First-principles data

| formula | system | theory | remark | lowest-energy charge state with the Fermi level at the Al<sub>0.25</sub>Ga<sub>0.75</sub>N valence band edge [e] | q (E<sub>F</sub> at Al<sub>0.25</sub>Ga<sub>0.75</sub>N CBM) [e] |
|---|---|---|---|---|---|
| an N dangling bond (backed by two Si and one Al) with Se in place of the N near the interface of Si3N4 on the polar faces of Al0.25Ga0.75N | 1.1 Å into the amorphous Si3N4 from interface 1, the metal face, (0001), of Al0.25Ga0.75N against Si3N4 | HSE06 hybrid DFT | one site in one model; shallow levels aren't counted; the defect moves or rebonds away from this site; the carrier is trapped on other atoms nearby | 2 | 0.00 |